{"formula": "4H-SiC", "sg": "P63mc", "case": "Ba on C's site, on the 2b site with 4 Si neighbours at a mean 1.88 Å", "xc": "r2SCAN with HSE06 band edges", "remark": "a charge may not be stable", "zero phonon line (hole capture at charge +1) [eV]": 1.94, "relaxation energy (hole capture at charge +1) [eV]": 0.23, "mean phonon energy (hole capture at charge +1) [meV]": 78, "lower bound on the Huang Rhys factor (hole capture at charge +1)": 2.9, "classical barrier to nonradiative capture (hole capture at charge +1) [eV]": 3.26, "emission width at 300 K (hole capture at charge +1) [eV]": 0.33}
{"formula": "calcium-doped wurtzite ZnO (25% of cation sites)", "case": "(0001) film, 0% biaxial strain, one Zn36Ca12O48 SQS", "xc": "r2SCAN", "remark": "not checked against measurements", "lattice constant a [Å]": 3.378, "lattice constant c [Å]": 5.230}
{"formula": "a-In2O3", "case": "O atom (bonded to 4 In; 2.93 Å from the defect) at an O vacancy holding one H (charge -1; as H on metal; the missing O was bonded to 3 In; nearest metals In at 1.8 Å, In at 1.9 Å, In at 2.2 Å, In at 3.5 Å and In at 3.5 Å)", "xc": "r2SCAN", "remark": "not checked against measurements; a learned potential made the glass; it may ionize in a larger cell; metals trap two of the electrons, and in HSE06 such forms are almost never as stable as charge +1; without the cell's charged background, about 0.2 eV higher per unit of positive charge; with the core hole its sign may differ", "initial-state O 1s binding-energy shift (relative to its element's mean in the defect-free film) [eV]": 0.23, "initial-state O 1s binding-energy shift (relative to the same atom without the defect) [eV]": -0.12}
{"formula": "HfCp(NMe2)3 adsorbed on W(110), with half a layer of O in threefold hollows (2×1)", "case": "non-dissociative adsorption, θ = 0.88 nm⁻²", "xc": "r2SCAN+rVV10", "remark": "at best metastable, as a reacted form is lower in r2SCAN+rVV10", "net Bader charge on the adsorbate [e]": 0.27, "work function change on adsorption [eV]": -1.62}
{"formula": "otherwise H-covered Si(110)", "case": "reaction Ge2H6(g) → GeH3* + GeH3* (dissociative adsorption) at two bonded surface atoms (bare Ge and bare Ge), 1.25 nm² cell", "xc": "HSE06-D3(BJ)//r2SCAN+rVV10", "remark": "not checked against measurements", "adsorption energy before reaction (negative if bound) [eV]": -0.62, "reaction energy (from the separated reactants to the product, at the best site found) [eV]": -2.31}
{"formula": "the reaction C2H5* → C2H4* + H* on Si-terminated TiSi(210) (axes b < c < a)", "xc": "rev-vdW-DF2", "remark": "not checked against measurements", "reaction energy (each species adsorbed separately) [eV]": 0.29}
{"formula": "amorphous SiO2 with 4.1 OH/nm²", "case": "inhibitor layer of tris(dimethylamino)(methyl)silane (bound by SiMe(NMe2)3 + H* → SiC5H15N2* + C2H7N), grafting density 0.7 molecules/nm², 1.45 nm² simulation cell", "xc": "r2SCAN+rVV10", "remark": "one patch of a glass that a learned potential made; the slab has a lower form", "mean length of the Si-O bonds to the surface [Å]": 1.64, "mean Bader charge of a molecule's largest adsorbed fragment [e]": 0.95, "change in the cell's dipole moment from the uninhibited surface (positive if its positive end points outward) [e Å]": 0.36}
{"formula": "pristine C54 TiSi2(001)", "case": "C atom (bonded to 2 H and C, and to Si and Ti of the surface; one of 2 alike) of intact adsorbed C2H4, surface coverage 0.64 nm⁻²", "xc": "PBEsol ΔSCF on r2SCAN+rVV10 geometries", "remark": "its lab check passed, but had no case like this; the thin slab distorts; the surface is metastable, as it has a lower form", "core-level C 1s binding energy (from the Fermi level, calibrated to one measured line) [eV]": 284.52}
{"formula": "zero-bias junction of w-AlN(0001) with Al-terminated NiAl(001) on both sides", "case": "8-cation-layer film, NiAl electrodes (CsCl structure) strained to the film's lattice, monodomain, sharp interfaces", "xc": "LDA on r2SCAN+rVV10 geometries", "remark": "not checked against measurements; the electrode is strained by up to 6.0%", "out-of-plane electric field in the film (negative if it opposes the polarization) [MV/cm]": 4.9}
{"formula": "bond-breaking step that turns adsorbed SiH3F into adsorbed SiH2F plus hydrogen adatom on Co/Si-terminated CoSi(100)", "xc": "harmonic transition-state theory on r2SCAN+rVV10//rev-vdW-DF2", "remark": "the same calculation in rev-vdW-DF2 missed its lab check on barriers; it probably has a faster way to split; the slab's lower magnetic state isn't used", "log10 of the forward rate constant in s⁻¹ (200 °C)": 12.1, "log10 of the forward rate constant in s⁻¹ (300 °C)": 12.3, "log10 of the forward rate constant in s⁻¹ (400 °C)": 12.3, "log10 of the backward rate constant in s⁻¹ (300 °C, per site at unit coverages)": 8.2, "log10 of the reaction probability per collision from the gas (300 °C)": 0.0}
{"formula": "an isolated pair of neutral Pd and Ba atoms", "case": "lowest electronic state found, relative to the separate atoms", "xc": "scalar-relativistic Hartree-Fock", "remark": "not checked against measurements", "interaction energy (0.8 Å apart) [eV]": 710.5, "interaction energy (0.9 Å apart) [eV]": 450.6, "interaction energy (1 Å apart) [eV]": 281.5, "interaction energy (1.1 Å apart) [eV]": 175.6, "interaction energy (1.2 Å apart) [eV]": 110.3, "interaction energy (1.3 Å apart) [eV]": 69.92}
{"formula": "lanthanum-doped wurtzite Al0.75Sc0.25N (16.7% of cation sites)", "case": "(0001) film, -2% biaxial strain, one Al28Sc12La8N48 SQS", "xc": "r2SCAN+rVV10", "remark": "this method missed its lab check", "electromechanical coupling kt² [%]": 5.7}
{"formula": "gaseous tricarbonyl(2,3-dimethylbutadiene)ruthenium (Ru(dmbd)(CO)3)", "case": "C atom (bonded to 3 C and Ru; one of 2 alike), isolated molecular species", "xc": "PBEsol ΔSCF on r2SCAN+rVV10 geometries", "remark": "its lab check passed, but lacked some of these elements", "core-level C 1s binding energy (from the vacuum level, calibrated to one measured line) [eV]": 291.14, "core-level C 1s binding-energy shift (relative to C bonded to 4 H in gaseous CH4) [eV]": 0.30}
{"formula": "beta-gallium sesquioxide", "sg": "C2/m, #12", "case": "substitutional vanadium on the Ga site, 4i site, CN = 6 (O), mean d = 2.00 Å", "xc": "DD-RSH-CAM", "remark": "this method missed its lab check on levels", "zero phonon line (electron capture at charge +1) [eV]": 2.95, "relaxation energy (electron capture at charge +1) [eV]": 1.16, "mean phonon energy (electron capture at charge +1) [meV]": 88, "lower bound on the Huang Rhys factor (electron capture at charge +1)": 13.2, "classical barrier to nonradiative capture (electron capture at charge +1) [eV]": 0.69, "emission peak if radiative (electron capture at charge +1) [eV]": 1.79}
{"formula": "Zn in place of one Ir atom in the top plane of the stepped Ir(211) surface", "xc": "rev-vdW-DF2", "height of Zn above the clean surface's top atoms [Å]": 0.12, "displacement of Zn from the lattice site [Å]": 0.12, "distance from Zn to the nearest Ir [Å]": 2.71, "Bader charge of Zn [e]": 0.42, "largest displacement of a host atom [Å]": 0.06}
{"formula": "C in place of one Al atom 2.1 Å below the Al/Ru-terminated RuAl(110) surface", "case": "C relaxes off the site", "xc": "BEEF-vdW on rescaled rev-vdW-DF2 geometries", "remark": "the same calculation in rev-vdW-DF2 missed its lab check on pure metals; metastable, as a structure with a displaced host atom lies lower", "substitution energy (C taken from gaseous CH4 minus 2 H2, Al returned to solid Al) [eV]": 4.76, "segregation energy (from the like site 4.2 Å deep, negative if this site is favored) [eV]": -0.18}